Simulation summary

[hybrid DFT (HSE06)] monoclinic hafnium oxide in P2_1/c, vanadium dopant on a Hf site, net spin 1 μB at charge +2 and 0 μB at charge +1 (remark: the same atoms are lower as another defect; the host also self-traps holes; from an extrapolated curve; such barriers missed their lab check, and real ones can be far lower): Marcus-theory energy barrier to hole capture, initial charge +1 = 0.15 eV
[HISS] Si (silicon), substitutional Pd atom (Pd_Si), net spin 0 μB at charge +2 and 1 μB at charge +1 (remark: the carrier changes its orbital on the way; such barriers missed their lab check, and real ones can be far lower): activation barrier for capture of an electron at charge +2, Marcus model = 2.19 eV, Eb,p (classical, CC diagram, q = +1 before capture) = 0.00 eV, Marcus-theory energy barrier to hole capture, initial charge +1 = 0.00 eV
[DD-r2SCAN] β-Si3N4 in P63/m, interstitial C, net spin 1 μB at charge +3 and 0 μB at charge +2, in a metastable form at charge +2 (remark: such barriers missed their lab check, and real ones can be far lower): activation barrier for capture of an electron at charge +3, Marcus model = 2.45 eV, Eb,p (classical, CC diagram, q = +2 before capture) = 0.04 eV, Marcus-theory energy barrier to hole capture, initial charge +2 = 0.04 eV
[DFT (r2SCAN)] 4H-SiC in P63mc, Co on Si's site, on the hexagonal site of Si, net spin 0 μB at charge +1 and 1 μB at charge 0 (remark: such barriers missed their lab check, and real ones can be far lower): activation barrier for capture of an electron at charge +1, Marcus model = 1.84 eV, Eb,p (classical, CC diagram, q = 0 before capture) = 0.22 eV, Marcus-theory energy barrier to hole capture, initial charge 0 = 0.18 eV
[hybrid DFT (HSE06)] GaN (gallium nitride), Ru dopant on a Ga site (Ru_Ga), net spin 3 μB at charge 0 and 4 μB at charge -1, in a metastable form at charge 0 (remark: a lower electronic state was found; the spin is unsure; the carrier changes its orbital on the way; such barriers missed their lab check, and real ones can be far lower): activation barrier for capture of an electron at charge 0, Marcus model = 0.00 eV, Marcus-theory energy barrier to hole capture, initial charge -1 = 1.03 eV
[HISS] β-Ga2O3 in C2/m, N on O's site, on the O site with 4 Ga neighbours at a mean 2.01 Å, net spin 1 μB at charge 0 and 0 μB at charge -1, in a metastable form at charge 0 (remark: the host also self-traps holes; such barriers missed their lab check, and real ones can be far lower): Marcus-theory energy barrier to hole capture, initial charge -1 = 0.10 eV
[DD-r2SCAN] alpha-quartz silica, Sc dopant on a Si site (Sc_Si), net spin 1 μB at charge 0 and 0 μB at charge -1 (remark: such barriers missed their lab check, and real ones can be far lower): Marcus-theory energy barrier to hole capture, initial charge -1 = 0.36 eV